Task: estimate the HSE result for orthorhombic In2Al2NSb3 in Amm2, orthorhombic.
Answer: volume 27.9 Å³ per atom